Calculated properties

Q: What does HSE12s give for tetragonal CaMgSb (#139)?
A: The density of states within about 0.4 eV of the Fermi level is 0.169 states/eV per atom.

Task: estimate the vdW-DF-C09 result for monoclinic HfS₂Se₂Sn (#10).
Answer: density of states within about 0.4 eV of the Fermi level 0.244 states/eV per atom

Task: estimate the DFT-PBEsol result for substitutional Cu on the Ru site (Cu_Ru) (next to 6 Co and 6 Ru) in rhombohedral Co₃Ni₂Ru₂ (#160) (with 25% copper).
Answer: density of states within about 0.4 eV of the Fermi level 1.352 states/eV per atom, spin polarisation near the Fermi level -32.96 %, net spin moment of the cell 10.37 μB and largest spin moment on one atom 1.674 μB

Task: estimate the r2SCAN+SOC result for LaAg2Al3 (P6/mmm).
Answer: density of states within about 0.4 eV of the Fermi level 0.272 states/eV per atom

Q: What does DFT-HSE06 give for Y3CuAl3Si2 (P31m)?
A: The density of states within about 0.4 eV of the Fermi level is 0.328 states/eV per atom.

Task: estimate the optPBE-vdW result for substitutional Sb on the S site (Sb_S) (site 2 of 3) in hexagonal Mo₃S₆Se₂V (#187) (substitution level 1/18).
Answer: density of states within about 0.4 eV of the Fermi level 0.286 states/eV per atom, spin polarisation near the Fermi level -0.72 %, net spin moment of the cell 2.767 μB and largest spin moment on one atom 0.908 μB

Q: What does AM05 give for hexagonal LaSiZn (#194)?
A: The density of states within about 0.4 eV of the Fermi level is 0.626 states/eV per atom.

Task: estimate the DFT-r2SCAN result for a neutral Sc-site vacancy (V_Sc) (next to 1 Bi, 2 Ge and 3 Te) in rhombohedral BiGe₃Sc₈Te₄ (#166) (supercell size: 32 atoms).
Answer: density of states within about 0.4 eV of the Fermi level 0.254 states/eV per atom

Task: estimate the HSEsol result for monoclinic Co₂Fe₈Si (#12).
Answer: density of states within about 0.4 eV of the Fermi level 0.306 states/eV per atom, spin polarisation near the Fermi level -31.57 % and largest spin moment on one atom 3.063 μB

Q: What does DFT-PBEsol give for Nb substituting for Sc (4-fold site) in Sc2CrC2 (C2/m) (1 in 12)?
A: The density of states within about 0.4 eV of the Fermi level is 0.589 states/eV per atom.

Q: What does DFT-r2SCAN give for Pt substituting for Ni in WNi3 (Pm-3n) (8.33% Pt)?
A: The density of states within about 0.4 eV of the Fermi level is 0.383 states/eV per atom.

Task: estimate the DFT (LDA) result for Li substituting for Zn (site 2 of 5) in CaYZn10 (Pmmm) (1 in 20).
Answer: density of states within about 0.4 eV of the Fermi level 0.332 states/eV per atom

Task: estimate the DFT-PBEsol result for triclinic Pt₅SbSr (#2).
Answer: density of states within about 0.4 eV of the Fermi level 0.630 states/eV per atom

Task: estimate the DFT-r2SCAN result for substitutional Pb on the vanadium site (Pb_V) in tetragonal MgO₄V₂ (#141) (substitution level 1/8).
Answer: density of states within about 0.4 eV of the Fermi level 0.336 states/eV per atom, spin polarisation near the Fermi level 10.61 %, net spin moment of the cell 1.045 μB and largest spin moment on one atom 1.581 μB

Q: What does DFT-PBEsol give for a neutral P interstitial in MnCoP6 (C2/m) (32-atom cell)?
A: The density of states within about 0.4 eV of the Fermi level is 0.376 states/eV per atom, the spin polarisation near the Fermi level is -54.99 %, the net spin moment of the cell is 4.408 μB and the largest spin moment on one atom is 1.656 μB.

Task: estimate the DFT-PBEsol result for substitutional Re on the Pd site (Re_Pd) (site 2 of 2) in TiAl3-type Pd₃Ta (with 16.7% rhenium).
Answer: density of states within about 0.4 eV of the Fermi level 0.808 states/eV per atom

Task: estimate the DFT (LDA) result for tetragonal Ag₂Au₂BiSn (#107).
Answer: density of states within about 0.4 eV of the Fermi level 0.342 states/eV per atom

Q: What does HSEsol give for tetragonal C₆NbTa₃V₂ (#99)?
A: The density of states within about 0.4 eV of the Fermi level is 0.341 states/eV per atom.

Q: What does SOGGA give for cubic In₇Pd₈Ta (#227) (pair in the far arrangement)?
A: The density of states within about 0.4 eV of the Fermi level is 0.512 states/eV per atom.

Task: estimate the DFT-PBEsol result for substitutional Ga on the Si site (Ga_Si) in monoclinic Pd₇Si₂Sr₃ (#12) (substitution level 1/6).
Answer: density of states within about 0.4 eV of the Fermi level 0.389 states/eV per atom

Task: estimate the DFT-HSE06 result for substitutional Pb on the Bi site (Pb_Bi) in monoclinic BiCu₂O₄ (#15) (substitution level 1/4).
Answer: density of states within about 0.4 eV of the Fermi level 0.072 states/eV per atom, spin polarisation near the Fermi level 89.27 %, net spin moment of the cell 3 μB and largest spin moment on one atom 0.711 μB

Task: estimate the DFT-PBEsol result for a neutral La interstitial in La2TiIr4Ge3 (P-4m2) (30-atom cell) (remark: doubtful: the average over energy may be far from the value at the Fermi level itself, and can even change the other way).
Answer: density of states within about 0.4 eV of the Fermi level 0.574 states/eV per atom

Task: estimate the GAM result for orthorhombic Ag₃AuBa₂Sn₄ (#21).
Answer: density of states within about 0.4 eV of the Fermi level 0.505 states/eV per atom

Task: estimate the DFT-r2SCAN result for a neutral Sb vacancy (site 1 of 2) in Ca8Sb5Te (I-4) (28-atom cell) (remark: doubtful: the average over energy may be far from the value at the Fermi level itself, and can even change the other way).
Answer: density of states within about 0.4 eV of the Fermi level 0.103 states/eV per atom